Relaxed structures from a DFT study of these cases:
- a 2-atom Mn cluster on 4H-SiC(0001), with one H on each top Si atom
- a single Mn adatom on 4H-SiC(0001), with one H on each top Si atom
- a 3-atom Mn cluster on 4H-SiC(0001), with one H on each top Si atom

They can include metastable forms and reference structures, such as a clean host or a free molecule. Learned potentials proposed many of the starting structures, and made any amorphous part.

A slab (C48H24Mn2Si48, net moment 6 μB), relaxed in r2SCAN+rVV10 with the first 36 atoms held:
122
Lattice="10.6518 0 0 -5.3259 9.2248 0 0 0 29.3" pbc="T T F"
H 0 0 2
H 5.326 0 2
H 2.663 1.537 2
H 7.989 1.537 2
H 0 3.075 2
H 5.326 3.075 2
H -2.663 4.612 2
H 2.663 4.612 2
H 0 6.15 2
H 5.326 6.15 2
H -2.663 7.687 2
H 2.663 7.687 2
C 0 0 3.098
C 5.326 0 3.098
C 2.663 1.537 3.098
C 7.989 1.537 3.098
C 0 3.075 3.098
C 5.326 3.075 3.098
C -2.663 4.612 3.098
C 2.663 4.612 3.098
C 0 6.15 3.098
C 5.326 6.15 3.098
C -2.663 7.687 3.098
C 2.663 7.687 3.098
Si 3.551 0 3.729
Si 8.876 0 3.729
Si 0.888 1.537 3.729
Si 6.214 1.537 3.729
Si -1.775 3.075 3.729
Si 3.551 3.075 3.729
Si 0.888 4.612 3.729
Si 6.214 4.612 3.729
Si -1.775 6.15 3.729
Si 3.551 6.15 3.729
Si -4.438 7.687 3.729
Si 0.888 7.687 3.729
C 8.877 0 5.615
C 0.888 1.538 5.615
C 6.211 1.537 5.615
C -1.775 3.075 5.616
C 3.55 3.074 5.617
C 0.889 4.614 5.615
C 6.214 4.611 5.617
C -1.775 6.149 5.618
C 3.552 6.15 5.617
C -4.437 7.686 5.615
C 0.887 7.687 5.617
C -1.776 9.224 5.618
Si 2.661 1.536 6.246
Si 7.986 1.536 6.24
Si 0.001 3.076 6.241
Si 5.324 3.073 6.244
Si -2.662 4.61 6.246
Si 2.663 4.612 6.244
Si 0 6.149 6.244
Si 5.328 6.148 6.244
Si -2.664 7.685 6.246
Si 2.663 7.688 6.243
Si -5.325 9.223 6.24
Si -0.002 9.224 6.245
C 0.001 0 8.119
C 2.66 1.535 8.13
C 7.985 1.536 8.119
C 0.001 3.076 8.12
C 5.323 3.073 8.127
C -2.662 4.609 8.133
C 2.663 4.612 8.129
C 0 6.149 8.128
C 5.329 6.147 8.126
C -2.664 7.684 8.13
C 2.663 7.688 8.128
C -0.001 9.223 8.129
Si 9.763 1.536 8.749
Si 7.1 0 8.759
Si 4.435 1.535 8.762
Si 1.774 3.072 8.76
Si 7.098 3.07 8.76
Si -0.885 4.61 8.762
Si 4.439 4.611 8.759
Si 1.776 6.15 8.758
Si 7.102 6.146 8.764
Si -0.89 7.686 8.762
Si 4.444 7.69 8.753
Si -3.556 9.221 8.769
C -0.883 1.538 10.588
C 4.448 7.684 10.638
C 7.101 0 10.664
C 4.434 1.535 10.653
C 1.78 3.076 10.658
C 7.091 3.07 10.657
C -0.88 4.616 10.663
C 4.438 4.611 10.657
C -3.546 6.141 10.661
C 1.779 6.152 10.652
C -0.886 7.686 10.656
C -3.55 9.215 10.661
Si 8 1.541 11.242
Si 0.002 3.066 11.233
Si 2.681 7.69 11.247
Si -0.005 0.015 11.322
Si 5.321 0.002 11.269
Si 2.655 1.529 11.282
Si 5.319 3.07 11.27
Si 2.664 4.615 11.268
Si 7.995 4.596 11.284
Si 0.006 6.155 11.271
Si 5.327 6.154 11.251
Si -2.663 7.685 11.27
Mn 9.691 1.605 12.741
H 5.322 0.003 12.761
H 2.687 1.538 12.769
H 5.317 3.07 12.761
H 2.663 4.623 12.759
H 7.984 4.611 12.773
H 0.015 6.159 12.762
H 5.303 6.198 12.757
H 2.708 7.643 12.762
H -2.663 7.678 12.764
H 8.052 1.374 12.906
H 0.07 2.957 12.868
Mn 4.523 8.838 13.792
H -0.754 1.397 14.366

A slab (C48H24Mn2Si48, net moment 6 μB), relaxed in r2SCAN+rVV10 with the first 36 atoms held:
122
Lattice="10.6518 0 0 -5.3259 9.2248 0 0 0 29.3" pbc="T T F"
H 0 0 2
H 5.326 0 2
H 2.663 1.537 2
H 7.989 1.537 2
H 0 3.075 2
H 5.326 3.075 2
H -2.663 4.612 2
H 2.663 4.612 2
H 0 6.15 2
H 5.326 6.15 2
H -2.663 7.687 2
H 2.663 7.687 2
C 0 0 3.098
C 5.326 0 3.098
C 2.663 1.537 3.098
C 7.989 1.537 3.098
C 0 3.075 3.098
C 5.326 3.075 3.098
C -2.663 4.612 3.098
C 2.663 4.612 3.098
C 0 6.15 3.098
C 5.326 6.15 3.098
C -2.663 7.687 3.098
C 2.663 7.687 3.098
Si 3.551 0 3.729
Si 8.876 0 3.729
Si 0.888 1.537 3.729
Si 6.214 1.537 3.729
Si -1.775 3.075 3.729
Si 3.551 3.075 3.729
Si 0.888 4.612 3.729
Si 6.214 4.612 3.729
Si -1.775 6.15 3.729
Si 3.551 6.15 3.729
Si -4.438 7.687 3.729
Si 0.888 7.687 3.729
C 3.552 0.002 5.615
C 8.874 0 5.616
C 0.888 1.537 5.618
C 6.215 1.539 5.617
C -1.773 3.074 5.618
C 3.553 3.075 5.619
C 0.889 4.611 5.617
C 6.214 4.612 5.618
C -1.774 6.148 5.615
C 3.549 6.15 5.616
C -4.439 7.687 5.614
C 0.886 7.687 5.617
Si 5.326 0.002 6.245
Si 2.665 1.538 6.246
Si 7.989 1.538 6.248
Si 0.002 3.074 6.249
Si 5.328 3.075 6.249
Si -2.661 4.612 6.246
Si 2.663 4.611 6.248
Si 0 6.147 6.245
Si 5.324 6.151 6.242
Si -2.661 7.687 6.239
Si 2.66 7.687 6.245
Si 5.324 9.224 6.242
C 5.327 0.004 8.129
C 2.665 1.537 8.131
C 7.99 1.54 8.134
C 0.003 3.074 8.138
C 5.328 3.075 8.138
C -2.661 4.613 8.131
C 2.664 4.61 8.134
C 0.001 6.146 8.129
C 5.324 6.152 8.124
C -2.659 7.687 8.114
C 2.659 7.687 8.128
C 5.324 9.223 8.123
Si 7.101 0.002 8.766
Si -0.886 1.535 8.766
Si 4.439 1.537 8.771
Si 1.778 3.072 8.772
Si 7.104 3.078 8.772
Si -0.887 4.613 8.77
Si 4.44 4.615 8.767
Si 1.775 6.148 8.766
Si -3.549 6.158 8.751
Si -0.884 7.687 8.759
Si 4.433 7.687 8.758
Si -3.549 9.216 8.751
C -3.553 6.154 10.614
C -0.851 7.687 10.637
C -3.553 9.22 10.614
C 7.104 0.006 10.657
C -0.886 1.533 10.663
C 4.442 1.54 10.676
C 1.782 3.069 10.678
C 7.108 3.081 10.678
C -0.884 4.609 10.676
C 4.44 4.617 10.663
C 1.778 6.144 10.658
C 4.426 7.688 10.658
Si 2.66 1.505 11.241
Si -2.666 4.644 11.241
Si 5.336 6.162 11.244
Si -5.316 9.213 11.244
Si 7.993 1.535 11.281
Si 0.003 3.063 11.288
Si 5.329 3.086 11.288
Si 2.667 4.615 11.281
Si 0.004 6.154 11.286
Si -2.593 7.687 11.315
Si 2.655 7.687 11.274
Si 0.004 9.22 11.286
H -0.004 0.008 12.829
H 2.548 1.439 12.8
H 7.996 1.529 12.773
H -0.006 3.06 12.78
H 5.32 3.09 12.78
H 2.67 4.62 12.773
H 7.875 4.709 12.8
H 5.323 6.141 12.829
H 0.03 6.158 12.775
H 2.655 7.687 12.765
H 0.031 9.216 12.775
Mn -3.55 6.4 12.971
Mn -3.552 8.973 12.97
H -3.738 7.686 14.086

A slab (C48H24Mn2Si48, net moment 6 μB), relaxed in r2SCAN+rVV10 with the first 36 atoms held:
122
Lattice="10.6518 0 0 -5.3259 9.2248 0 0 0 29.3" pbc="T T F"
H 0 0 2
H 5.326 0 2
H 2.663 1.537 2
H 7.989 1.537 2
H 0 3.075 2
H 5.326 3.075 2
H -2.663 4.612 2
H 2.663 4.612 2
H 0 6.15 2
H 5.326 6.15 2
H -2.663 7.687 2
H 2.663 7.687 2
C 0 0 3.098
C 5.326 0 3.098
C 2.663 1.537 3.098
C 7.989 1.537 3.098
C 0 3.075 3.098
C 5.326 3.075 3.098
C -2.663 4.612 3.098
C 2.663 4.612 3.098
C 0 6.15 3.098
C 5.326 6.15 3.098
C -2.663 7.687 3.098
C 2.663 7.687 3.098
Si 3.551 0 3.729
Si 8.876 0 3.729
Si 0.888 1.537 3.729
Si 6.214 1.537 3.729
Si -1.775 3.075 3.729
Si 3.551 3.075 3.729
Si 0.888 4.612 3.729
Si 6.214 4.612 3.729
Si -1.775 6.15 3.729
Si 3.551 6.15 3.729
Si -4.438 7.687 3.729
Si 0.888 7.687 3.729
C 3.551 0 5.617
C 8.875 0 5.616
C 0.889 1.538 5.615
C 6.213 1.537 5.619
C -1.775 3.074 5.619
C 3.552 3.077 5.616
C 0.889 4.611 5.619
C 6.215 4.612 5.618
C -1.774 6.147 5.616
C 3.551 6.151 5.619
C -4.438 7.687 5.615
C 0.886 7.688 5.618
Si -0.001 0.002 6.241
Si 5.324 0.001 6.249
Si 2.665 1.54 6.243
Si 7.989 1.537 6.249
Si 0.002 3.073 6.249
Si 5.326 3.075 6.247
Si -2.662 4.612 6.247
Si 2.664 4.613 6.247
Si 0.001 6.149 6.246
Si 5.328 6.151 6.245
Si -2.661 7.685 6.242
Si 2.661 7.689 6.245
C 0.001 0.002 8.12
C 5.323 0.002 8.138
C 2.665 1.541 8.124
C 7.988 1.536 8.134
C 0.002 3.073 8.136
C 5.326 3.076 8.134
C -2.662 4.612 8.133
C 2.664 4.614 8.134
C 0.001 6.148 8.131
C 5.329 6.152 8.132
C -2.661 7.685 8.122
C 2.659 7.69 8.128
Si 1.777 0.001 8.753
Si 7.098 0.002 8.769
Si 4.435 1.541 8.77
Si 9.765 1.533 8.774
Si 1.777 3.074 8.769
Si 7.103 3.075 8.768
Si -0.885 4.61 8.768
Si 4.44 4.615 8.764
Si -3.546 6.152 8.764
Si 1.775 6.152 8.765
Si -0.889 7.684 8.766
Si 4.438 7.696 8.752
C 1.771 0.009 10.589
C 4.428 7.696 10.637
C 7.092 0.001 10.668
C 4.438 1.547 10.674
C 9.756 1.536 10.666
C 1.778 3.079 10.67
C 7.1 3.077 10.664
C -0.885 4.609 10.66
C 4.441 4.619 10.662
C -3.545 6.152 10.671
C 1.775 6.151 10.665
C -0.884 7.678 10.661
Si 5.322 6.172 11.241
Si 0.013 0.004 11.323
Si 2.656 1.53 11.251
Si 7.988 1.537 11.278
Si -0.002 3.064 11.291
Si 5.33 3.083 11.28
Si -2.658 4.61 11.277
Si 2.665 4.616 11.278
Si -0.001 6.144 11.277
Si -2.662 7.706 11.255
Si 2.667 7.691 11.254
Si -0.016 9.221 11.293
Mn -3.466 9.178 12.744
H 7.982 1.534 12.773
H -0.013 3.091 12.78
H 5.329 3.097 12.773
H -2.658 4.609 12.771
H 2.677 4.624 12.771
H -0.001 6.142 12.77
H 5.259 6.196 12.773
H 2.733 7.693 12.765
H 0.002 9.217 12.783
H 2.492 1.54 12.883
H -2.849 7.651 12.933
Mn 5.408 8.166 13.719
H -3.816 9.2 14.36

A slab (C48H24Mn2Si48, net moment 6 μB), relaxed in PBEsol with the first 36 atoms held:
122
Lattice="10.6518 0 0 -5.3259 9.2248 0 0 0 29.3" pbc="T T F"
H 0 0 2
H 5.326 0 2
H 2.663 1.537 2
H 7.989 1.537 2
H 0 3.075 2
H 5.326 3.075 2
H -2.663 4.612 2
H 2.663 4.612 2
H 0 6.15 2
H 5.326 6.15 2
H -2.663 7.687 2
H 2.663 7.687 2
C 0 0 3.098
C 5.326 0 3.098
C 2.663 1.537 3.098
C 7.989 1.537 3.098
C 0 3.075 3.098
C 5.326 3.075 3.098
C -2.663 4.612 3.098
C 2.663 4.612 3.098
C 0 6.15 3.098
C 5.326 6.15 3.098
C -2.663 7.687 3.098
C 2.663 7.687 3.098
Si 3.551 0 3.729
Si 8.876 0 3.729
Si 0.888 1.537 3.729
Si 6.214 1.537 3.729
Si -1.775 3.075 3.729
Si 3.551 3.075 3.729
Si 0.888 4.612 3.729
Si 6.214 4.612 3.729
Si -1.775 6.15 3.729
Si 3.551 6.15 3.729
Si -4.438 7.687 3.729
Si 0.888 7.687 3.729
C 3.552 0.002 5.615
C 8.874 0 5.617
C 0.889 1.537 5.619
C 6.215 1.54 5.618
C -1.773 3.074 5.62
C 3.553 3.076 5.62
C 0.889 4.61 5.618
C 6.215 4.612 5.619
C -1.774 6.147 5.615
C 3.548 6.149 5.617
C -4.439 7.687 5.614
C 0.885 7.687 5.618
Si 5.326 0.003 6.246
Si 2.665 1.539 6.248
Si -2.661 4.611 6.248
Si 0 6.146 6.246
Si 5.324 6.15 6.243
Si -2.661 7.687 6.237
Si 2.66 7.687 6.246
Si 5.324 9.224 6.243
Si 7.989 1.538 6.251
Si 0.002 3.074 6.252
Si 5.328 3.075 6.252
Si 2.663 4.611 6.25
C 5.327 0.005 8.131
C 2.665 1.537 8.135
C 7.99 1.54 8.139
C 0.003 3.074 8.144
C 5.329 3.075 8.144
C -2.661 4.612 8.135
C 2.664 4.61 8.139
C 0.001 6.144 8.131
C 5.324 6.152 8.126
C -2.657 7.687 8.112
C 2.658 7.687 8.13
C 5.323 9.222 8.126
Si 7.1 0.002 8.77
Si -0.885 1.534 8.772
Si 4.439 1.537 8.776
Si 1.779 3.072 8.779
Si 7.104 3.078 8.779
Si -0.887 4.613 8.776
Si 4.441 4.615 8.772
Si 1.774 6.148 8.77
Si -3.549 6.16 8.75
Si -0.883 7.687 8.756
Si 4.432 7.687 8.759
Si -3.549 9.215 8.75
C -3.55 6.16 10.614
C -0.847 7.687 10.636
C -3.55 9.214 10.614
C 7.103 0.007 10.662
C -0.885 1.531 10.672
C 4.441 1.541 10.683
C 1.783 3.067 10.688
C 7.108 3.082 10.688
C -0.885 4.609 10.683
C 4.441 4.618 10.672
C 1.777 6.143 10.662
C 4.422 7.687 10.66
Si 2.658 1.502 11.248
Si -2.668 4.647 11.248
Si 5.337 6.165 11.245
Si -5.316 9.21 11.245
Si 7.994 1.533 11.29
Si 0.002 3.063 11.299
Si 5.329 3.087 11.299
Si 2.668 4.616 11.29
Si 0.003 6.153 11.292
Si -2.588 7.687 11.296
Si 2.651 7.687 11.279
Si 0.003 9.221 11.292
H 2.542 1.403 12.827
H 7.994 1.524 12.795
H -0.008 3.062 12.803
H 5.318 3.088 12.803
H 2.668 4.626 12.795
H 7.868 4.745 12.827
H 0.024 6.165 12.794
H 2.651 7.687 12.783
H 0.023 9.209 12.794
H 5.347 6.161 12.867
Mn -3.58 6.395 12.907
Mn -3.581 8.979 12.907
H -5.306 9.212 12.868
H -3.829 7.687 13.978

A slab (C48H24Mn2Si48, net moment 6 μB), relaxed in rev-vdW-DF2 with the first 36 atoms held:
122
Lattice="10.6518 0 0 -5.3259 9.2248 0 0 0 29.3" pbc="T T F"
H 0 0 2
H 5.326 0 2
H 2.663 1.537 2
H 7.989 1.537 2
H 0 3.075 2
H 5.326 3.075 2
H -2.663 4.612 2
H 2.663 4.612 2
H 0 6.15 2
H 5.326 6.15 2
H -2.663 7.687 2
H 2.663 7.687 2
C 0 0 3.098
C 5.326 0 3.098
C 2.663 1.537 3.098
C 7.989 1.537 3.098
C 0 3.075 3.098
C 5.326 3.075 3.098
C -2.663 4.612 3.098
C 2.663 4.612 3.098
C 0 6.15 3.098
C 5.326 6.15 3.098
C -2.663 7.687 3.098
C 2.663 7.687 3.098
Si 3.551 0 3.729
Si 8.876 0 3.729
Si 0.888 1.537 3.729
Si 6.214 1.537 3.729
Si -1.775 3.075 3.729
Si 3.551 3.075 3.729
Si 0.888 4.612 3.729
Si 6.214 4.612 3.729
Si -1.775 6.15 3.729
Si 3.551 6.15 3.729
Si -4.438 7.687 3.729
Si 0.888 7.687 3.729
C 3.552 0.002 5.622
C 8.874 0 5.624
C 0.888 1.537 5.626
C 6.215 1.539 5.625
C -1.773 3.074 5.626
C 3.553 3.076 5.626
C 0.889 4.611 5.625
C 6.214 4.612 5.626
C -1.774 6.148 5.622
C 3.548 6.15 5.624
C -4.439 7.687 5.621
C 0.886 7.687 5.625
Si 5.326 0.002 6.26
Si 2.665 1.538 6.26
Si 7.989 1.538 6.262
Si 0.002 3.074 6.263
Si 5.328 3.075 6.263
Si -2.661 4.611 6.26
Si 2.663 4.612 6.262
Si 0 6.147 6.26
Si 5.324 6.15 6.256
Si -2.661 7.687 6.252
Si 2.66 7.687 6.259
Si 5.324 9.224 6.256
C 5.327 0.004 8.15
C 0.001 6.146 8.15
C 5.324 6.152 8.144
C -2.658 7.687 8.133
C 2.659 7.687 8.149
C 5.324 9.222 8.144
C 2.665 1.537 8.152
C 7.99 1.539 8.155
C 0.002 3.074 8.159
C 5.328 3.075 8.159
C -2.661 4.612 8.152
C 2.664 4.61 8.155
Si 7.101 0.001 8.793
Si -0.886 1.535 8.794
Si 4.439 1.537 8.797
Si 1.778 3.072 8.799
Si 7.104 3.077 8.799
Si -0.887 4.613 8.797
Si 4.44 4.615 8.794
Si 1.775 6.148 8.793
Si -3.549 6.159 8.774
Si -0.884 7.687 8.785
Si 4.433 7.687 8.783
Si -3.549 9.215 8.774
C -3.552 6.157 10.645
C -3.552 9.217 10.644
C 7.104 0.005 10.692
C -0.885 1.533 10.698
C 4.442 1.54 10.709
C 1.781 3.07 10.712
C 7.107 3.08 10.712
C -0.884 4.61 10.709
C 4.441 4.617 10.698
C 1.778 6.144 10.692
C -0.852 7.687 10.672
C 4.425 7.687 10.689
Si 2.659 1.506 11.279
Si 7.994 1.534 11.324
Si 0.002 3.064 11.331
Si 5.328 3.085 11.331
Si -2.667 4.643 11.279
Si 2.668 4.615 11.324
Si 0.004 6.154 11.328
Si 5.337 6.162 11.285
Si 2.655 7.687 11.316
Si -5.315 9.212 11.285
Si 0.004 9.22 11.328
Si -2.596 7.687 11.353
H 2.554 1.428 12.849
H 7.995 1.529 12.826
H -0.007 3.063 12.832
H 5.319 3.086 12.832
H 2.669 4.62 12.826
H 7.88 4.721 12.85
H 0.028 6.159 12.826
H 2.657 7.687 12.817
H 0.028 9.215 12.826
H -0.004 0.016 12.889
H 5.321 6.133 12.888
Mn -3.569 6.397 13.001
Mn -3.57 8.977 13.001
H -3.804 7.688 14.095

A slab (C48H24Mn3Si48, net moment 3 μB), relaxed in r2SCAN+rVV10 with the first 36 atoms held:
123
Lattice="10.6518 0 0 -5.3259 9.2248 0 0 0 29.3" pbc="T T F"
H 0 0 2
H 5.326 0 2
H 2.663 1.537 2
H 7.989 1.537 2
H 0 3.075 2
H 5.326 3.075 2
H -2.663 4.612 2
H 2.663 4.612 2
H 0 6.15 2
H 5.326 6.15 2
H -2.663 7.687 2
H 2.663 7.687 2
C 0 0 3.098
C 5.326 0 3.098
C 2.663 1.537 3.098
C 7.989 1.537 3.098
C 0 3.075 3.098
C 5.326 3.075 3.098
C -2.663 4.612 3.098
C 2.663 4.612 3.098
C 0 6.15 3.098
C 5.326 6.15 3.098
C -2.663 7.687 3.098
C 2.663 7.687 3.098
Si 3.551 0 3.729
Si 8.876 0 3.729
Si 0.888 1.537 3.729
Si 6.214 1.537 3.729
Si -1.775 3.075 3.729
Si 3.551 3.075 3.729
Si 0.888 4.612 3.729
Si 6.214 4.612 3.729
Si -1.775 6.15 3.729
Si 3.551 6.15 3.729
Si -4.438 7.687 3.729
Si 0.888 7.687 3.729
C 3.547 0 5.615
C 0.883 1.537 5.618
C 6.214 1.537 5.611
C -1.774 3.078 5.615
C 3.548 3.074 5.615
C 0.888 4.612 5.622
C 6.216 4.615 5.615
C 3.554 6.146 5.619
C -1.773 6.154 5.619
C -4.438 7.687 5.622
C 0.89 7.684 5.615
C 3.552 9.222 5.615
Si 2.657 1.537 6.243
Si 7.992 1.538 6.236
Si 5.326 3.077 6.235
Si -2.66 4.617 6.244
Si 2.666 7.682 6.243
Si -0.001 9.222 6.234
Si -0.001 3.076 6.252
Si 2.664 4.61 6.252
Si 5.328 6.149 6.252
Si 0.001 6.151 6.252
Si -2.662 7.689 6.252
Si 5.324 9.224 6.252
C 10.649 -0.001 8.142
C 2.655 1.537 8.124
C 7.992 1.539 8.108
C -0.002 3.075 8.143
C 5.326 3.078 8.108
C -2.659 4.618 8.126
C 2.664 4.609 8.142
C 5.328 6.148 8.143
C 0.001 6.152 8.144
C -2.661 7.689 8.144
C 2.667 7.681 8.125
C -0.001 9.221 8.104
Si 7.098 0.005 8.727
Si 4.445 1.536 8.726
Si 7.099 3.071 8.737
Si 1.774 0.001 8.772
Si 9.754 1.538 8.778
Si 1.775 3.073 8.772
Si -0.888 4.614 8.772
Si 4.444 4.603 8.779
Si -3.548 6.149 8.772
Si 1.777 6.149 8.771
Si -0.881 7.698 8.78
Si 4.437 7.686 8.772
C 7.1 0.001 10.584
C 4.44 1.535 10.581
C 7.099 3.073 10.597
C 9.757 1.537 10.673
C 1.779 3.072 10.683
C -0.889 4.611 10.682
C 4.442 4.606 10.674
C -3.55 6.147 10.683
C 1.775 6.149 10.68
C -0.882 7.697 10.682
C 4.435 7.688 10.684
C -3.55 9.224 10.681
Si 2.702 1.533 11.218
Si 7.972 4.58 11.221
Si 2.641 7.717 11.216
Si -0.007 0.011 11.293
Si 5.344 0.031 11.321
Si 7.962 1.536 11.333
Si 5.337 3.048 11.333
Si -0.005 3.063 11.291
Si 2.676 4.611 11.293
Si 5.319 6.139 11.292
Si -0.005 6.159 11.294
Si -2.652 7.687 11.295
H -0.002 0.007 12.786
H 2.84 1.536 12.771
H -0.006 3.069 12.785
H 7.911 4.466 12.773
H 2.669 4.614 12.786
H 0.002 6.149 12.787
H 5.325 6.143 12.785
H -2.663 7.687 12.788
H 2.573 7.833 12.77
Mn 6.943 0.246 13.289
Mn 4.751 1.543 13.3
Mn 6.967 2.783 13.473
H 5.486 0.28 14.229
H 7.664 1.384 14.394
H 5.406 2.728 14.398

A slab (C48H24Mn3Si48, net moment 3 μB), relaxed in PBEsol with the first 36 atoms held:
123
Lattice="10.6518 0 0 -5.3259 9.2248 0 0 0 29.3" pbc="T T F"
H 0 0 2
H 5.326 0 2
H 2.663 1.537 2
H 7.989 1.537 2
H 0 3.075 2
H 5.326 3.075 2
H -2.663 4.612 2
H 2.663 4.612 2
H 0 6.15 2
H 5.326 6.15 2
H -2.663 7.687 2
H 2.663 7.687 2
C 0 0 3.098
C 5.326 0 3.098
C 2.663 1.537 3.098
C 7.989 1.537 3.098
C 0 3.075 3.098
C 5.326 3.075 3.098
C -2.663 4.612 3.098
C 2.663 4.612 3.098
C 0 6.15 3.098
C 5.326 6.15 3.098
C -2.663 7.687 3.098
C 2.663 7.687 3.098
Si 3.551 0 3.729
Si 8.876 0 3.729
Si 0.888 1.537 3.729
Si 6.214 1.537 3.729
Si -1.775 3.075 3.729
Si 3.551 3.075 3.729
Si 0.888 4.612 3.729
Si 6.214 4.612 3.729
Si -1.775 6.15 3.729
Si 3.551 6.15 3.729
Si -4.438 7.687 3.729
Si 0.888 7.687 3.729
C 3.546 0 5.616
C 0.882 1.537 5.62
C 6.214 1.537 5.611
C -1.773 3.079 5.616
C 3.546 3.075 5.616
C 0.888 4.612 5.623
C 6.216 4.616 5.616
C 3.554 6.145 5.62
C -1.772 6.155 5.619
C -4.438 7.687 5.623
C 0.89 7.683 5.616
C 3.553 9.221 5.616
Si 2.657 1.537 6.245
Si 7.992 1.537 6.233
Si 5.324 3.078 6.233
Si -2.659 4.619 6.243
Si 2.667 7.681 6.245
Si -0.002 9.221 6.233
Si 0 3.076 6.255
Si 2.663 4.61 6.256
Si 5.328 6.15 6.256
Si 0.002 6.15 6.255
Si -2.663 7.689 6.255
Si 5.325 9.223 6.255
C 2.654 1.537 8.129
C 7.994 1.538 8.105
C -0.001 3.076 8.149
C 5.324 3.079 8.105
C -2.657 4.622 8.126
C 2.663 4.609 8.149
C 5.327 6.149 8.149
C 0.001 6.151 8.149
C -2.662 7.689 8.149
C 2.667 7.679 8.129
C -0.002 9.22 8.104
C 5.324 9.223 8.149
Si 7.098 0.004 8.723
Si 4.444 1.536 8.723
Si 7.101 3.073 8.72
Si 1.775 0.001 8.782
Si 9.755 1.537 8.78
Si 1.776 3.071 8.784
Si -0.889 4.613 8.781
Si 4.443 4.604 8.78
Si -3.549 6.149 8.781
Si 1.776 6.15 8.782
Si -0.882 7.696 8.784
Si 4.435 7.686 8.784
C 7.097 0.002 10.578
C 4.442 1.535 10.579
C 7.102 3.076 10.578
C 9.757 1.537 10.677
C 1.78 3.067 10.699
C -0.891 4.61 10.693
C 4.442 4.606 10.677
C 1.774 6.149 10.692
C 7.101 6.146 10.693
C -0.884 7.692 10.682
C 4.429 7.687 10.698
C -3.551 9.222 10.692
Si 2.711 1.526 11.237
Si 7.968 4.575 11.23
Si 2.63 7.724 11.237
Si 5.337 0.018 11.316
Si 10.643 0.009 11.306
Si 7.963 1.54 11.296
Si -0.006 3.063 11.305
Si 5.342 3.054 11.296
Si 2.676 4.609 11.306
Si 5.319 6.138 11.305
Si -0.006 6.159 11.308
Si -2.651 7.687 11.308
H -0.007 0.013 12.81
H 2.883 1.536 12.808
H -0.013 3.066 12.81
H 7.888 4.437 12.804
H 2.678 4.613 12.81
H 5.324 6.135 12.81
H -0.004 6.152 12.812
H -2.659 7.685 12.811
H 2.555 7.878 12.809
Mn 6.946 0.279 13.143
Mn 4.768 1.539 13.143
Mn 6.941 2.796 13.23
H 5.496 0.287 14.043
H 7.575 1.503 14.191
H 5.508 2.694 14.195

A slab (C48H24Mn3Si48, net moment 3 μB), relaxed in rev-vdW-DF2 with the first 36 atoms held:
123
Lattice="10.6518 0 0 -5.3259 9.2248 0 0 0 29.3" pbc="T T F"
H 0 0 2
H 5.326 0 2
H 2.663 1.537 2
H 7.989 1.537 2
H 0 3.075 2
H 5.326 3.075 2
H -2.663 4.612 2
H 2.663 4.612 2
H 0 6.15 2
H 5.326 6.15 2
H -2.663 7.687 2
H 2.663 7.687 2
C 0 0 3.098
C 5.326 0 3.098
C 2.663 1.537 3.098
C 7.989 1.537 3.098
C 0 3.075 3.098
C 5.326 3.075 3.098
C -2.663 4.612 3.098
C 2.663 4.612 3.098
C 0 6.15 3.098
C 5.326 6.15 3.098
C -2.663 7.687 3.098
C 2.663 7.687 3.098
Si 3.551 0 3.729
Si 8.876 0 3.729
Si 0.888 1.537 3.729
Si 6.214 1.537 3.729
Si -1.775 3.075 3.729
Si 3.551 3.075 3.729
Si 0.888 4.612 3.729
Si 6.214 4.612 3.729
Si -1.775 6.15 3.729
Si 3.551 6.15 3.729
Si -4.438 7.687 3.729
Si 0.888 7.687 3.729
C 3.547 0 5.622
C 0.883 1.537 5.626
C 6.214 1.537 5.618
C -1.773 3.078 5.622
C 3.547 3.075 5.623
C 0.888 4.612 5.63
C 6.216 4.616 5.623
C 3.554 6.145 5.626
C -1.772 6.154 5.626
C -4.438 7.687 5.63
C 0.89 7.684 5.622
C 3.552 9.221 5.623
Si 7.992 1.538 6.247
Si 5.325 3.078 6.247
Si -0.002 9.221 6.247
Si 2.657 1.537 6.257
Si -0.001 3.076 6.267
Si -2.659 4.618 6.256
Si 2.663 4.61 6.267
Si 5.328 6.149 6.267
Si 0.002 6.151 6.267
Si -2.662 7.689 6.267
Si 2.667 7.681 6.257
Si 5.325 9.224 6.267
C 2.655 1.537 8.145
C 7.993 1.538 8.126
C 5.325 3.078 8.126
C -2.658 4.62 8.146
C 2.667 7.679 8.145
C -0.002 9.221 8.123
C 10.649 -0.001 8.165
C -0.001 3.075 8.165
C 2.664 4.609 8.165
C 5.327 6.148 8.166
C 0.001 6.153 8.166
C -2.66 7.689 8.166
Si 7.098 0.004 8.748
Si 4.444 1.536 8.748
Si 1.775 0.001 8.801
Si 9.754 1.537 8.805
Si 1.776 3.072 8.802
Si 7.1 3.072 8.752
Si -0.888 4.614 8.8
Si 4.444 4.603 8.806
Si -3.549 6.15 8.8
Si 1.777 6.149 8.801
Si -0.881 7.698 8.81
Si 4.436 7.686 8.802
C 7.098 0.001 10.608
C 4.441 1.534 10.609
C 7.101 3.074 10.618
C 9.755 1.537 10.711
C 1.779 3.07 10.72
C -0.889 4.611 10.717
C 4.443 4.604 10.712
C 1.774 6.148 10.716
C 7.101 6.148 10.718
C -0.881 7.697 10.721
C 4.433 7.688 10.72
C -3.551 9.223 10.716
Si 10.645 0.009 11.338
Si 2.705 1.53 11.265
Si -0.005 3.064 11.337
Si 2.675 4.61 11.338
Si 7.971 4.58 11.259
Si 5.319 6.14 11.337
Si -0.004 6.159 11.341
Si -2.653 7.688 11.341
Si 2.636 7.72 11.264
Si 5.345 0.031 11.366
Si 7.957 1.536 11.354
Si 5.341 3.045 11.356
H -0.001 0.006 12.84
H 2.851 1.535 12.824
H -0.003 3.071 12.839
H 7.904 4.461 12.823
H 2.669 4.614 12.84
H 0 6.143 12.842
H 5.325 6.144 12.839
H -2.669 7.684 12.842
H 2.567 7.851 12.826
Mn 6.954 0.293 13.294
Mn 4.78 1.555 13.306
Mn 6.951 2.797 13.413
H 5.494 0.268 14.215
H 7.656 1.494 14.355
H 5.474 2.768 14.364
